Calculated properties

(10-11) ilmenite-type NaMnCl3 surface, 16.2 Å thick film
functional: HSE06
mean distance to the nearest neighbour: 2.531 Å
distance between the film's outermost nuclei: 15.97 Å
shortest distance between two atoms: 2.351 Å

intermetallic YPt2Zn (space group P4/mmm, tetragonal)
functional: r2SCAN
lattice constant a: 3.462 Å
lattice constant c: 5.927 Å

tantalum iron boride (Ta2FeB2) (space group P4/mbm, tetragonal), B-site C, sublattice concentration 1/12
functional: SevenNet-l3i5 (machine-learned potential)
substitution energy: 1.55 eV

thorium zirconium titanium oxide (ThZrTiO6) (space group Cm, monoclinic), (010)-oriented surface, 7.8 Å thick film
functional: r2SCAN
calculated band gap: 3.70 eV

B2 PdIn, In-site Ca, sublattice concentration 1/16
functional: r2SCAN
lattice constant a: 3.279 Å
mean distance from the doped site to its 8 nearest neighbours: 2.933 Å
change in volume per atom: 1.156 %

VSiTe (space group P4/nmm, tetragonal), nanosheet, 3L
functional: LDA (VWN)
density of states within about 0.2 eV of the Fermi level: 0.661 states/eV per atom

Mg4Ag2InGaS8 (space group Amm2, orthorhombic)
functional: r2SCAN
mean electron effective mass: 0.24 m_e

magnesium vanadium oxide (MgV2O6) (space group C2/c, monoclinic), (001)-oriented surface, 8.1 Å thick film
functional: r2SCAN
surface energy: 0.92 J/m2

Sc5GeS5 (space group C2/m), Cl substituting for S (site 2 of 3), 1 in 20
functional: PBEsol
substitution energy: 0.50 eV

intermetallic Cs2AuBi (space group Cmcm, orthorhombic)
functional: PBE0
calculated band gap: 1.92 eV

intermetallic MgScPt (space group P31m, trigonal)
functional: HISS
density of states within about 0.4 eV of the Fermi level: 0.517 states/eV per atom

CaMg5Ga2 (space group Immm)
functional: SevenNet-0 (machine-learned potential)
remark: doubtful: it relaxed to a cell whose proportions differ from the given one's by over 8%
bulk modulus: 35 GPa

YPdGa2 (space group Cmcm), (010) surface, 5.0 Å film
functional: r2SCAN+D3(BJ)
work function: 3.38 eV

ScRhGa5 (space group P4/mmm), Au substituting for Rh, 1 in 4
functional: OFR2
density of states within about 0.4 eV of the Fermi level: 0.317 states/eV per atom

Fe3PtNi4 (space group R-3m), neutral Pt vacancy, 32-atom cell, from the pure elements
functional: HSE06
remark: doubtful: it includes the strain energy of another functional's geometry
formation energy: 3.41 eV

intermetallic Sc5TiIn6 (space group Immm, orthorhombic)
functional: SOGGA
net magnetic moment: 0.15 μB/atom

iron cobalt hafnium silicide (FeCoHfSi2) (space group I-4m2, tetragonal), (100)-oriented surface, 5.6 Å thick film
functional: HSE06
remark: doubtful: it includes the strain energy of another functional's geometry
surface energy: 2.95 J/m2

magnesium manganese copper sulfide (MgMnCu2S4) (space group I-42m, tetragonal), (100)-oriented surface, 10.6 Å thick film
functional: r2SCAN
mean distance to the nearest neighbour: 2.243 Å
distance between the film's outermost nuclei: 10.91 Å
shortest distance between two atoms: 2.113 Å

zircon (ZrSiO4), O-site H, sublattice concentration 1/24
functional: TM
net spin moment of the cell: 1 μB
largest spin moment on one atom: 0.314 μB

CdZn5S4Te2 (space group P3m1, trigonal), Te-site Se (site 1 of 2), sublattice concentration 1/8
functional: DSH
calculated widest gap near the Fermi level: 1.632 eV
calculated gap between filled and empty levels: 1.632 eV

intermetallic RuCu3Al8 (space group C222, orthorhombic), neutral Ru antisite on the Cu site (site 1 of 3), 36-atom host supercell, chemical potentials taken from the elemental phases
functional: SevenNet-0 (machine-learned potential)
remark: doubtful: it relaxed to a cell whose proportions differ from the given one's by over 8%
formation energy: -1.36 eV

CaMgSb2, (100) film, about 9 Å thick ({100} on the underlying tetragonal axes)
functional: HISS
calculated smallest direct gap: 0.579 eV

lanthanum nickel germanide (La3Ni3Ge2) (space group Cmcm, orthorhombic), (001)-oriented surface, 7.9 Å thick film
functional: HISS
work function: 3.23 eV

CrHfCN (space group Cm, monoclinic), Cr-site Fe, sublattice concentration 1/8
functional: HSE06
calculated widest gap near the Fermi level: 0.310 eV
calculated gap between filled and empty levels: 0.310 eV
net spin moment of the cell: 2 μB
largest spin moment on one atom: 2.560 μB

(110) intermetallic IrRhZnAl surface (space group F-43m, cubic), 8.4 Å thick film
functional: r2SCAN
remark: doubtful
density of states within about 0.2 eV of the Fermi level: 0.488 states/eV per atom

gold tin antimonide (Au3SnSb2) (space group Fmmm, orthorhombic)
functional: PBEsol
elastic Debye temperature: 162.7 K

(100) HfGeO4 surface (space group P4/nbm, tetragonal), 7.6 Å thick film
functional: HSE06
surface energy: 0.96 J/m2

lead telluride (PbTe2) (space group Pa-3, cubic), (001)-oriented surface, 11.4 Å thick film
functional: PET-OMat-S (machine-learned potential)
surface energy: 0.16 J/m2

Y4CSeS (space group Imma, orthorhombic)
functional: PET-OMAD-S (machine-learned potential)
bulk modulus: 69 GPa

(101) intermetallic La5Cu4Zn surface (space group P4/mmm, tetragonal), 7.1 Å thick film
functional: r2SCAN
surface energy: 1.02 J/m2

lanthanum vanadium nickel phosphide (LaVNiP2) (space group I-4m2, tetragonal), neutral La monovacancy, 25-site supercell
functional: r2SCAN
density of states within about 0.4 eV of the Fermi level: 0.463 states/eV per atom
spin polarisation near the Fermi level: 37.38 %
net spin moment of the cell: 7.026 μB
largest spin moment on one atom: 1.392 μB

WSSe (space group Pnnm, orthorhombic)
functional: PET-OMat-S+D3(BJ) (machine-learned potential)
volume: 18.8 Å³/atom